Calculated properties

When neutral Se_{S} (site 1 of 3) in NbWS3Se (space group No. 156) (pure-element reservoirs, 24-atom supercell) is calculated with LDA (remark: doubtful: it includes the strain energy of another functional's geometry), the defect formation energy is 0.51 eV.
When neutral Pt_{i} in PtNiSi2 (platinum nickel silicide) (space group No. 26) (pure-element reservoirs, 32-atom supercell) is calculated with AM05 (remark: doubtful: it includes the strain energy of another functional's geometry), the defect formation energy is 0.53 eV.
When a neutral O vacancy (site 1 of 2) in GaAl3O6 (space group R3) (40-atom cell, from the pure elements) is calculated with PBE (remark: doubtful: it includes the strain energy of another functional's geometry), the defect formation energy is 5.21 eV.
When neutral Cd_{Te} (next to 4 Cd) in Cd4MnTe5 (cadmium manganese telluride) (space group No. 82) (pure-element reservoirs, 30-atom supercell) is calculated with PBEsol, the defect formation energy is 2.97 eV.
When neutral V_{S} in HfSSe (space group No. 164) (pure-element reservoirs, 24-atom supercell) is calculated with r²SCAN+D3(BJ) (remark: doubtful), the defect formation energy is 4.75 eV.
When neutral Cu_{i} in MgZn3O4 (magnesium zinc oxide) (space group No. 215) (pure-element reservoirs, 32-atom supercell) is calculated with PBE (remark: doubtful), the defect formation energy is 3.21 eV.
We ran PET-OMat-S (machine-learned potential) on neutral V_{Si} (site 2 of 2) in GeSi5N8 (space group No. 82) (pure-element reservoirs, 28-atom supercell) and found that its defect formation energy is 9.72 eV.
When neutral V_{Zn} (site 2 of 6) in Zn3S2Se (space group No. 156) (pure-element reservoirs, 36-atom supercell) is calculated with SevenNet-0 (machine-learned potential), the defect formation energy is 2.87 eV.
When neutral V_{S} (site 4 of 4) in Sn4S5Se2Te (space group No. 8) (pure-element reservoirs, 24-atom supercell) is calculated with r²SCAN+D3(BJ)-ATM (remark: doubtful: it includes the strain energy of another functional's geometry), the defect formation energy is 1.72 eV.
We ran r2SCAN on neutral Co_{Ni} in Co2NiSi6 (cobalt nickel silicide) (space group No. 71) (pure-element reservoirs, 36-atom supercell) and found that its defect formation energy is 0.14 eV.
We ran rVV10 on neutral V_{Mo} (site 2 of 3) in PtMo3Se8 (platinum molybdenum selenide) (space group No. 25) (pure-element reservoirs, 24-atom supercell) and found that its defect formation energy is 2.00 eV.
When neutral V_{C} (site 2 of 3) in Si5C3Ge2 (space group No. 156) (pure-element reservoirs, 30-atom supercell) is calculated with PBE, the defect formation energy is -1.63 eV.